First-principles data

| crystal | case | method | remark | result |
|---|---|---|---|---|
| the reaction SiH2I2* → SiHI2* + H* on Ru/Si-terminated CsCl-type RuSi(110) | - | harmonic transition-state theory on RPBE//rev-vdW-DF2 | the barrier may be too low, as DFT didn't follow the whole path; it probably has a faster way to split; the saddle is mainly another motion than the bond's breaking | log₁₀ of the forward rate constant k_f (s⁻¹) at 200 °C 9.3; log₁₀ of the forward rate constant k_f (s⁻¹) at 300 °C 9.9; log₁₀ of the forward rate constant k_f (s⁻¹) at 400 °C 10.2; log10 of the reverse rate constant in s⁻¹ at 300 °C, per site at unit coverages 7.9; log10 of the reactive sticking probability at 300 °C -0.5 |
| elementary step Mo(CO)₃* → Mo(CO)₂* + CO* over the Si termination of hexagonal MoSi₂(101̄1) | - | harmonic transition-state theory on RPBE//rev-vdW-DF2 | no saddle, and the path may rise further | log₁₀ of the forward rate constant k_f (s⁻¹) at 200 °C 4.9; log₁₀ of the forward rate constant k_f (s⁻¹) at 300 °C 6.4; log₁₀ of the forward rate constant k_f (s⁻¹) at 400 °C 7.4 |
| the reaction MoH* + H* → Mo* + H2* on Mo(321) | - | harmonic transition-state theory on r2SCAN+rVV10//rev-vdW-DF2 | the same calculation in rev-vdW-DF2 missed its lab check on barriers; probably too high; no saddle, and the path may rise further | log₁₀(k_1/s⁻¹), forward step, per site with θ = 1 for each adsorbed reactant, T = 200 °C 0.5; log₁₀(k_1/s⁻¹), forward step, per site with θ = 1 for each adsorbed reactant, T = 300 °C 3.0; log₁₀(k_1/s⁻¹), forward step, per site with θ = 1 for each adsorbed reactant, T = 400 °C 4.7; log10 of the reverse rate constant in s⁻¹ at 300 °C, per site at unit coverages 12.8 |
| formation of surface-bound cyclopentadiene and H* from cyclo[CH₂CH₂CHCHCH]* on CoAl(110) terminated by both aluminum and cobalt | - | harmonic transition-state theory on r2SCAN+rVV10//rev-vdW-DF2 | the same calculation in rev-vdW-DF2 missed its lab check on barriers; the slab's lower magnetic state isn't used | log₁₀ of the forward rate constant k_f (s⁻¹) at 200 °C 10.8; log₁₀ of the forward rate constant k_f (s⁻¹) at 300 °C 11.0; log₁₀ of the forward rate constant k_f (s⁻¹) at 400 °C 11.2; log10 of the reverse rate constant in s⁻¹ at 300 °C, per site at unit coverages 2.3 |
| Ni(CO)₂(ads) → Ni(CO)(ads) + CO(ads) on δ-Ni₂Si(100) with Ni termination, axes b < a < c | - | harmonic transition-state theory on RPBE//rev-vdW-DF2 | - | log₁₀ of the forward rate constant k_f (s⁻¹) at 200 °C 12.1; log₁₀ of the forward rate constant k_f (s⁻¹) at 300 °C 12.3; log₁₀ of the forward rate constant k_f (s⁻¹) at 400 °C 12.4; log10 of the reverse rate constant in s⁻¹ at 300 °C, per site at unit coverages 7.6 |
| BH₂OC(CH₃)(CHC(CH₃)(O))(ads) → BHOC(CH₃)(CHC(CH₃)(O))(ads) + H(ads) on Cu(111) | - | harmonic transition-state theory on RPBE//rev-vdW-DF2 | the reactant is unbound in this method, so this means little | log₁₀ of the forward rate constant k_f (s⁻¹) at 200 °C 7.8; log₁₀ of the forward rate constant k_f (s⁻¹) at 300 °C 8.8; log₁₀ of the forward rate constant k_f (s⁻¹) at 400 °C 9.5 |
| the reaction (Cp)* → CHCHCHCHCH* on Rh(111) | - | harmonic transition-state theory on r2SCAN+rVV10//rev-vdW-DF2 | the same calculation in rev-vdW-DF2 missed its lab check on barriers; the slab's lower magnetic state isn't used | log₁₀ of the forward rate constant k_f (s⁻¹) at 200 °C 1.3; log₁₀ of the forward rate constant k_f (s⁻¹) at 300 °C 3.3; log₁₀ of the forward rate constant k_f (s⁻¹) at 400 °C 4.8; common logarithm of the rate constant of the back reaction in s⁻¹ at 300 °C 5.5 |
| CH₃F* dissociation into CH₃* and F* on the Si-terminated C49-TiSi₂(021) surface (a < c < b) | - | harmonic transition-state theory on optB88-vdW//rev-vdW-DF2 | the same calculation in rev-vdW-DF2 missed its lab check on barriers | log₁₀ of the forward rate constant k_f (s⁻¹) at 200 °C 4.2; log₁₀ of the forward rate constant k_f (s⁻¹) at 300 °C 5.7; log₁₀ of the forward rate constant k_f (s⁻¹) at 400 °C 6.7; log10 of the reverse rate constant in s⁻¹ at 300 °C, per site at unit coverages -14.1; log10 of the reactive sticking probability at 300 °C -6.5 |
| reaction Ti(N(CH3)2)2* → Ti(CH3NCH2)(N(CH3)2)* + H* on Al-terminated γ-TiAl(110) | - | harmonic transition-state theory on RPBE//rev-vdW-DF2 | may include the slab's own magnetism; the barrier may be too low, as DFT didn't follow the whole path | log₁₀ of the forward rate constant k_f (s⁻¹) at 200 °C 7.6; log₁₀ of the forward rate constant k_f (s⁻¹) at 300 °C 8.5; log₁₀ of the forward rate constant k_f (s⁻¹) at 400 °C 9.2 |
| the reaction N(CH3)2* + N2H4* → HN(CH3)2* + NH2NH* on Hf/N-terminated HfN(100) | - | harmonic transition-state theory on rev-vdW-DF2 | this method missed its lab check on barriers; the program warned about an electronic state; a lower minimum lies just before the saddle | log₁₀(k_1/s⁻¹), forward step, per site with θ = 1 for each adsorbed reactant, T = 200 °C 13.0; log₁₀(k_1/s⁻¹), forward step, per site with θ = 1 for each adsorbed reactant, T = 300 °C 13.1; log₁₀(k_1/s⁻¹), forward step, per site with θ = 1 for each adsorbed reactant, T = 400 °C 13.1 |
| CCN* → C2* + N* on the Si-terminated NiSi₂(111) surface | - | harmonic transition-state theory on rev-vdW-DF2 | this method missed its lab check on barriers; the surface itself rearranges; a much lower path may exist | log₁₀ of the forward rate constant k_f (s⁻¹) at 200 °C -9.0; log₁₀ of the forward rate constant k_f (s⁻¹) at 300 °C -5.2; log₁₀ of the forward rate constant k_f (s⁻¹) at 400 °C -2.5; log10 of the reverse rate constant in s⁻¹ at 300 °C, per site at unit coverages 6.0 |
| CH₃OH* → CH₃O* + H* on the Al-terminated Al₃Ta(110) surface | - | harmonic transition-state theory on r2SCAN+rVV10//rev-vdW-DF2 | the same calculation in rev-vdW-DF2 missed its lab check on barriers | log₁₀ of the forward rate constant k_f (s⁻¹) at 200 °C 8.8; log₁₀ of the forward rate constant k_f (s⁻¹) at 300 °C 9.5; log₁₀ of the forward rate constant k_f (s⁻¹) at 400 °C 10.0; log10 of the reverse rate constant in s⁻¹ at 300 °C, per site at unit coverages 1.8; log10 of the reactive sticking probability at 300 °C -0.2 |
| MoO(OH)Cl₂* → MoO₂Cl₂* + H* on the Mo/N-terminated β-Mo₂N(001) surface | - | harmonic transition-state theory on optB88-vdW//rev-vdW-DF2 | the same calculation in rev-vdW-DF2 missed its lab check on barriers | log₁₀ of the forward rate constant k_f (s⁻¹) at 200 °C 2.6; log₁₀ of the forward rate constant k_f (s⁻¹) at 300 °C 4.3; log₁₀ of the forward rate constant k_f (s⁻¹) at 400 °C 5.6; log10 of the reverse rate constant in s⁻¹ at 300 °C, per site at unit coverages -2.0 |
| bond scission of adsorbed AlHCl that gives AlCl* and H* on cobalt (0001) | - | harmonic transition-state theory on rev-vdW-DF2 | this method missed its lab check on barriers; the saddle is mainly another motion than the bond's breaking | log₁₀ of the forward rate constant k_f (s⁻¹) at 200 °C 10.5; log₁₀ of the forward rate constant k_f (s⁻¹) at 300 °C 10.9; log₁₀ of the forward rate constant k_f (s⁻¹) at 400 °C 11.1; log10 of the reverse rate constant in s⁻¹ at 300 °C, per site at unit coverages 4.0 |
| Ru(CH₂C(CH)CH₂)(CO)₃* → Ru(CO)₃* + CH₂C(CH)CH₂* on Ru(0001) | - | harmonic transition-state theory on RPBE//rev-vdW-DF2 | a ligand is bound by another atom than usual; only an estimate, as no saddle converged | log₁₀ of the forward rate constant k_f (s⁻¹) at 200 °C 11.4; log₁₀ of the forward rate constant k_f (s⁻¹) at 300 °C 11.8; log₁₀ of the forward rate constant k_f (s⁻¹) at 400 °C 12.1 |
| COOH* → CO* + OH* on Al/Ni-terminated NiAl(110) | - | harmonic transition-state theory on optB88-vdW//rev-vdW-DF2 | the same calculation in rev-vdW-DF2 missed its lab check on barriers | log₁₀ of the forward rate constant k_f (s⁻¹) at 200 °C 8.0; log₁₀ of the forward rate constant k_f (s⁻¹) at 300 °C 8.9; log₁₀ of the forward rate constant k_f (s⁻¹) at 400 °C 9.5; log10 of the reverse rate constant in s⁻¹ at 300 °C, per site at unit coverages 1.0 |
| Ta(CH₃O)₃(NH)* → Ta(CH₃OH)(CH₃O)₂N* on the N-terminated ε-TaN(101̄1) surface | - | harmonic transition-state theory on r2SCAN+rVV10//rev-vdW-DF2 | the same calculation in rev-vdW-DF2 missed its lab check on barriers | log₁₀ of the forward rate constant k_f (s⁻¹) at 200 °C 1.0; log₁₀ of the forward rate constant k_f (s⁻¹) at 300 °C 3.2; log₁₀ of the forward rate constant k_f (s⁻¹) at 400 °C 4.8; common logarithm of the rate constant of the back reaction in s⁻¹ at 300 °C 10.1 |
| bond scission of adsorbed IrH(PF₃) that gives Ir(PF₃)* and H* on iridium (111) | - | harmonic transition-state theory on r2SCAN+rVV10//rev-vdW-DF2 | the same calculation in rev-vdW-DF2 missed its lab check on barriers | log₁₀ of the forward rate constant k_f (s⁻¹) at 200 °C 10.3; log₁₀ of the forward rate constant k_f (s⁻¹) at 300 °C 10.8; log₁₀ of the forward rate constant k_f (s⁻¹) at 400 °C 11.2; log10 of the reverse rate constant in s⁻¹ at 300 °C, per site at unit coverages 11.8 |
| loss of one F atom from adsorbed WOF₄ to the surface, forming WOF₃* and F*, on Si-terminated WSi₂(112) in the tetragonal phase | - | harmonic transition-state theory on optB88-vdW//rev-vdW-DF2 | the same calculation in rev-vdW-DF2 missed its lab check on barriers; the saddle is mainly another motion than the bond's breaking | log₁₀ of the forward rate constant k_f (s⁻¹) at 200 °C 11.6; log₁₀ of the forward rate constant k_f (s⁻¹) at 300 °C 11.8; log₁₀ of the forward rate constant k_f (s⁻¹) at 400 °C 11.8; log10 of the reverse rate constant in s⁻¹ at 300 °C, per site at unit coverages -7.6; log10 of the reactive sticking probability at 300 °C 0.0 |
| OH* → H* + O* on Ni/Si-terminated NiSi(111) | - | harmonic transition-state theory on r2SCAN+rVV10//rev-vdW-DF2 | the same calculation in rev-vdW-DF2 missed its lab check on barriers | log₁₀ of the forward rate constant k_f (s⁻¹) at 200 °C 3.1; log₁₀ of the forward rate constant k_f (s⁻¹) at 300 °C 4.6; log₁₀ of the forward rate constant k_f (s⁻¹) at 400 °C 5.8; log10 of the reverse rate constant in s⁻¹ at 300 °C, per site at unit coverages -0.3 |
| cyclo[CH(SiH₃)CHCHCHCH](ads) → C5H5(ads) + SiH₃(ads) over Co/Si-terminated CoSi₂ (110) | - | harmonic transition-state theory on optB88-vdW//rev-vdW-DF2 | the same calculation in rev-vdW-DF2 missed its lab check on barriers; it probably has a faster way to split | log₁₀ of the forward rate constant k_f (s⁻¹) at 200 °C -10.3; log₁₀ of the forward rate constant k_f (s⁻¹) at 300 °C -6.3; log₁₀ of the forward rate constant k_f (s⁻¹) at 400 °C -3.6; log10 of the reverse rate constant in s⁻¹ at 300 °C, per site at unit coverages -11.1; log10 of the reactive sticking probability at 300 °C -13.4 |
| the reaction Sc(acac)* + H* → Sc* + Hacac* on Al/Sc-terminated Al3Sc(111) | Hacac: acetylacetone (enol), acac: acetylacetonate | harmonic transition-state theory on rev-vdW-DF2 | this method missed its lab check on barriers; the saddle is only one stage's, and another may be higher; the barrier may be too low, as DFT didn't follow the whole path; DFT didn't follow the whole path | log₁₀(k_1/s⁻¹), forward step, per site with θ = 1 for each adsorbed reactant, T = 200 °C -25.7; log₁₀(k_1/s⁻¹), forward step, per site with θ = 1 for each adsorbed reactant, T = 300 °C -18.8; log₁₀(k_1/s⁻¹), forward step, per site with θ = 1 for each adsorbed reactant, T = 400 °C -14.0; log10 of the reverse rate constant in s⁻¹ at 300 °C, per site at unit coverages 4.6 |
| bond scission of adsorbed HCN that gives CN* and H* on tungsten (110) | - | harmonic transition-state theory on RPBE//rev-vdW-DF2 | - | log₁₀ of the forward rate constant k_f (s⁻¹) at 200 °C 1.5; log₁₀ of the forward rate constant k_f (s⁻¹) at 300 °C 3.6; log₁₀ of the forward rate constant k_f (s⁻¹) at 400 °C 5.1; log10 of the reverse rate constant in s⁻¹ at 300 °C, per site at unit coverages 2.4; log10 of the reactive sticking probability at 300 °C 0.0 |
| CCN* → C2* + N* on the Al-terminated RuAl(100) surface | - | harmonic transition-state theory on rev-vdW-DF2 | this method missed its lab check on barriers; a much lower path may exist | log₁₀ of the forward rate constant k_f (s⁻¹) at 200 °C -11.7; log₁₀ of the forward rate constant k_f (s⁻¹) at 300 °C -7.4; log₁₀ of the forward rate constant k_f (s⁻¹) at 400 °C -4.4; log10 of the reverse rate constant in s⁻¹ at 300 °C, per site at unit coverages -4.6 |
| the reaction cyclo[CCHCHCHCH]* → cyclo[CCCHCHCH]* + H* on Si-terminated NbSi2(10-12) | - | harmonic transition-state theory on RPBE//rev-vdW-DF2 | the surface itself rearranges | log₁₀ of the forward rate constant k_f (s⁻¹) at 200 °C 3.6; log₁₀ of the forward rate constant k_f (s⁻¹) at 300 °C 5.3; log₁₀ of the forward rate constant k_f (s⁻¹) at 400 °C 6.6; log10 of the reverse rate constant in s⁻¹ at 300 °C, per site at unit coverages 2.2 |
| Pt(CH₂)(ads) → Pt(ads) + CH₂(ads) on PtSi(011) (Si termination, axis order b < a < c) | - | harmonic transition-state theory on rev-vdW-DF2 | this method missed its lab check on barriers; the saddle has no imaginary mode on a rigid slab | log₁₀ of the forward rate constant k_f (s⁻¹) at 200 °C 7.0; log₁₀ of the forward rate constant k_f (s⁻¹) at 300 °C 7.9; log₁₀ of the forward rate constant k_f (s⁻¹) at 400 °C 8.6; log10 of the reverse rate constant in s⁻¹ at 300 °C, per site at unit coverages 10.8 |
| dissociation of adsorbed Rh(CH₂CHCH₂)(CO)₂ into adsorbed Rh(CH₂CHCH)(CO)₂ and an adsorbed H atom on Si-terminated MnP-type RhSi(011) (axes b < a < c) | - | harmonic transition-state theory on r2SCAN+rVV10//rev-vdW-DF2 | the same calculation in rev-vdW-DF2 missed its lab check on barriers; a lower path, on which other bonds change too, may exist | log₁₀ of the forward rate constant k_f (s⁻¹) at 200 °C 0.1; log₁₀ of the forward rate constant k_f (s⁻¹) at 300 °C 2.5; log₁₀ of the forward rate constant k_f (s⁻¹) at 400 °C 4.3; log10 of the reverse rate constant in s⁻¹ at 300 °C, per site at unit coverages 0.9; log10 of the reactive sticking probability at 300 °C 0.0 |
| reaction CH₃CNCH₃(a) → CH₃NCCH₂(a) + H(a) on IrSi(011), Si termination, b < a < c axis convention | - | harmonic transition-state theory on RPBE//rev-vdW-DF2 | - | log₁₀ of the forward rate constant k_f (s⁻¹) at 200 °C -0.3; log₁₀ of the forward rate constant k_f (s⁻¹) at 300 °C 1.9; log₁₀ of the forward rate constant k_f (s⁻¹) at 400 °C 3.5; log10 of the reverse rate constant in s⁻¹ at 300 °C, per site at unit coverages 5.5 |
| step in which adsorbed AlH(CH₃)₂I and adsorbed TiI₃ react to give adsorbed Ti(CH₃)I₃ and adsorbed AlH(CH₃)I on Al-terminated Al₃Ti(110) | - | harmonic transition-state theory on optB88-vdW//rev-vdW-DF2 | the same calculation in rev-vdW-DF2 missed its lab check on barriers; a bond is so stretched that an adsorbate may be little more than its pieces | log₁₀(k_1/s⁻¹), forward step, per site with θ = 1 for each adsorbed reactant, T = 200 °C 5.1; log₁₀(k_1/s⁻¹), forward step, per site with θ = 1 for each adsorbed reactant, T = 300 °C 6.2; log₁₀(k_1/s⁻¹), forward step, per site with θ = 1 for each adsorbed reactant, T = 400 °C 6.9 |
| CoH(PF₃)₄* → CoH(PF₃)₃* + PF₃* on Co/Si-terminated CoSi(100) | - | harmonic transition-state theory on optB88-vdW//rev-vdW-DF2 | the same calculation in rev-vdW-DF2 missed its lab check on barriers; only an estimate, as no saddle converged | log₁₀ of the forward rate constant k_f (s⁻¹) at 200 °C 6.1; log₁₀ of the forward rate constant k_f (s⁻¹) at 300 °C 7.1; log₁₀ of the forward rate constant k_f (s⁻¹) at 400 °C 7.7; log10 of the reverse rate constant in s⁻¹ at 300 °C, per site at unit coverages -13.4; log10 of the reactive sticking probability at 300 °C -2.3 |